DFT results

Task: estimate the PBEsol on r²SCAN geometries result for Pt replacing Pd in palladium silicide (Pd2Si) [#189] (lowest-energy inequivalent site) (remark: not checked against measurements).
Answer: solution energy (against bulk Pt and bulk Pd) -0.04 eV

Task: estimate the HSE06 on r²SCAN geometries result for interstitial Ni in amorphous La2Si2O7 (q = +1 e, Fermi level in mid-gap, arithmetic mean over the global-minimum sites of the cells) (remark: not checked against measurements; a learned potential made the glass; the glass settled further in some cells).
Answer: solution energy (against a free Ni atom) -3.19 eV

Q: What does optB86b-vdW on r²SCAN geometries give for Ta on Hf's site in HfB2 [P6/mmm] (remark: not checked against measurements; may not be converged with the cell's size)?
A: The solution energy (against bulk Ta and bulk Hf) is 0.97 eV.

Q: What does r²SCAN give for In on C's site in Mo2C [Pbcn] (remark: not checked against measurements)?
A: The solution energy (against bulk In and diamond) is 7.67 eV.

Task: estimate the RPBE on rescaled r²SCAN geometries result for B bound to the Al vacancy in ScAl [#221] (B coordinated by 8 Sc and 6 Al, vacancy formation energy included, B from B2H6 releasing H2, removed Al referenced to elemental Al) (remark: not checked against measurements).
Answer: solution energy (without zero-point energy) 1.83 eV and solution energy (with zero-point energy from r2SCAN) 1.44 eV

Q: What does r²SCAN give for a Re interstitial in Ti2AlN [#194] (remark: not checked against measurements)?
A: The solution energy (against bulk Re) is 2.66 eV.

Q: What does PBEsol on r²SCAN geometries give for interstitial Zn in amorphous TaB2 (atom relaxed after insertion at the largest voids, unweighted mean over sites) (remark: not checked against measurements; a learned potential made the glass)?
A: The solution energy (against bulk Zn) is 1.09 eV.

Q: What does RPBE on r²SCAN geometries give for Y on Si's site in NbSi2 [P6222] (remark: not checked against measurements)?
A: The solution energy (against bulk Y and bulk Si) is 2.79 eV.

Q: What does r²SCAN give for a Cr interstitial in titanium disilicide (TiSi2) [#63] (remark: not checked against measurements)?
A: The solution energy (against bulk Cr) is 2.09 eV.

Q: What does rev-vdW-DF2 on r²SCAN+rVV10 geometries give for one He atom in amorphous-phase CaMgSi2O6 (lowest-energy site in one cell, centered 2.6 Å from the nearest atom of the pristine glass, shortest contact He–O 2.63 Å) (remark: not checked against measurements; a learned potential made the glass)?
A: The solution energy (from the free gas, negative if bound) is 0.14 eV.

Q: What does r²SCAN on r²SCAN+rVV10 geometries give for one H2O molecule in amorphous-phase GeSe (lowest-energy site in one cell, centered 1.11 Å from the nearest atom of the pristine glass, shortest contact O–Ge 2.00 Å) (remark: not checked against measurements; a learned potential made the glass)?
A: The solution energy (from the free gas, negative if bound) is -0.28 eV.

Q: What does RPBE on r²SCAN geometries give for Bi replacing Ir in iridium oxide (IrO2) [#136] (remark: not checked against measurements)?
A: The solution energy (against bulk Bi and bulk Ir) is 0.63 eV.

Task: estimate the r²SCAN result for an extra Pd atom in amorphous Pd80Si20 (relaxed from the largest voids, mean over sites) (remark: not checked against measurements; a learned potential made the glass).
Answer: solution energy (against bulk Pd) 0.45 eV

Task: estimate the r²SCAN result for K replacing Al in niobium trialuminide (NbAl3) [#139] (lowest-energy inequivalent site) (remark: not checked against measurements).
Answer: solution energy (against bulk K and bulk Al) 5.66 eV

Q: What does HSE06 on r²SCAN geometries give for an extra Ni atom in amorphous SiO2 with one OH group to six Si (charge +1, Fermi level at mid-gap, mean over cells' lowest sites) (remark: not checked against measurements; the glass is a bond-switching model)?
A: The solution energy (against a free Ni atom) is -2.54 eV.

Q: What does r²SCAN+rVV10 on r²SCAN geometries give for interstitial Ir in amorphous MgAl2O4 (q = +3 e, Fermi level in mid-gap, arithmetic mean over the global-minimum sites of the cells) (remark: not checked against measurements; a learned potential made the glass)?
A: The solution energy (against bulk Ir) is 6.01 eV and the solution energy (against a free Ir atom) is -1.57 eV.

Task: estimate the PBEsol on r²SCAN geometries result for a single Y impurity in hydrogenated a-SiC with 42% H (q = +3 e, Fermi level in mid-gap, arithmetic mean over the global-minimum sites of the cells) (remark: not checked against measurements; the glass is a bond-switching model; the glass settled further in some cells).
Answer: solution energy (against bulk Y) 3.57 eV and solution energy (against a free Y atom) -1.04 eV

Q: What does optB86b-vdW on r²SCAN geometries give for Li replacing Nb in Nb4N3 [#139] (lowest-energy inequivalent site) (remark: not checked against measurements)?
A: The solution energy (against bulk Li and bulk Nb) is 0.27 eV.

Task: estimate the r²SCAN result for interstitial O in Ti2CN [I41/amd] (most stable site, O takes a site of N and pushes that atom out, O next to 6 Ti and 1 C, one N atom moved from its own site to a site of C, host C displaced off the lattice sites, O taken from O2 gas) (remark: not checked against measurements; the lowest interstitial has a host atom off its site, which may take a high barrier to reach; in the undisturbed crystal it would dissolve less, bind to vacancies much more strongly and perhaps move faster).
Answer: solution energy (without zero-point energy) 0.73 eV and solution energy (with zero-point energy) 0.75 eV

Task: estimate the DD-PBE0 on r²SCAN geometries result for an extra Fe atom in hydrogenated amorphous silicon carbonitride (SiCN:H) with 39% H (charge 0, mean over cells' lowest sites) (remark: not checked against measurements; the glass is a bond-switching model).
Answer: solution energy (against a free Fe atom) -1.97 eV

Task: estimate the PBEsol on r²SCAN geometries result for Zn replacing Ta in tantalum hemicarbide (Ta2C) [#164] (chemical potentials bounded by the elemental phases or spontaneous vacancy formation, competing compounds not considered) (remark: not checked against measurements).
Answer: solution energy (Ta-rich, Zn from bulk Zn) 3.12 eV and solution energy (C-rich, Zn from bulk Zn) 2.12 eV

Task: estimate the r²SCAN result for an O interstitial in cobalt disilicide (CoSi2) [#225] (most stable site, O next to 2 Si, host Co displaced off the lattice sites, O taken from O2 gas) (remark: not checked against measurements).
Answer: solution energy (without zero-point energy) -1.03 eV and solution energy (with zero-point energy) -1.01 eV

Q: What does r²SCAN give for interstitial Os in NiSi [Pnma] (remark: not checked against measurements; it pushes an atom of Ni off its site)?
A: The solution energy (against bulk Os) is 1.08 eV.

Q: What does RPBE on r²SCAN geometries give for a Mg interstitial in tantalum diboride (TaB2) [#191] (remark: not checked against measurements; it pushes an atom of B off its site)?
A: The solution energy (against bulk Mg) is 9.39 eV.

Task: estimate the optB86b-vdW on r²SCAN geometries result for Sc replacing Zr in zirconium nitride (ZrN) [#225] (chemical potentials bounded by the elemental phases or spontaneous vacancy formation, competing compounds not considered) (remark: not checked against measurements).
Answer: solution energy (Zr-rich, Sc from bulk Sc) -0.98 eV and solution energy (N-rich, Sc from bulk Sc) -3.79 eV

Q: What does PBEsol on r²SCAN geometries give for Zn replacing Zr in zirconium disilicide (ZrSi2) [#63] (remark: not checked against measurements)?
A: The solution energy (against bulk Zn and bulk Zr) is 4.22 eV.

Q: What does optB86b-vdW on r²SCAN geometries give for Sc on Rh's site in RhSi [Pnma] (remark: not checked against measurements)?
A: The solution energy (against bulk Sc and bulk Rh) is 1.03 eV.

Task: estimate the optB86b-vdW on r²SCAN geometries result for Pd at a substitutional site in zirconium (Zr) [#194] (remark: not checked against measurements).
Answer: solution energy (against bulk Pd) -0.67 eV

Q: What does r²SCAN on rescaled RPBE geometries give for a S interstitial in cobalt (Co) [#225] (FM order, most stable configuration, 6 Co around S, S from H2S decomposition with H2 evolution) (remark: not checked against measurements; this functional tends to overestimate metals' moments)?
A: The solution energy (without zero-point energy) is 3.21 eV and the solution energy (with zero-point energy from RPBE) is 3.15 eV.

Q: What does PBEsol on r²SCAN geometries give for Mo replacing Al in purple plague (AuAl2) [#225] (chemical potentials bounded by the elemental phases or spontaneous vacancy formation, competing compounds not considered) (remark: not checked against measurements; a moment differs between the k-meshes; may not be converged with the cell's size)?
A: The solution energy (Au-rich, Mo from bulk Mo) is 2.05 eV and the solution energy (Al-rich, Mo from bulk Mo) is 2.73 eV.

Q: What does PBEsol on r²SCAN geometries give for Ge at a substitutional site in tungsten (W) [#223] (lowest-energy inequivalent site) (remark: not checked against measurements)?
A: The solution energy (against bulk Ge) is 0.66 eV.

Q: What does PBEsol on r²SCAN geometries give for interstitial Ni in amorphous Nb2O5 (q = +1 e, Fermi level in mid-gap, arithmetic mean over the global-minimum sites of the cells) (remark: not checked against measurements; a learned potential made the glass; an electronic state is unsure; the glass settled further in some cells)?
A: The solution energy (against bulk Ni) is 0.76 eV and the solution energy (against a free Ni atom) is -4.70 eV.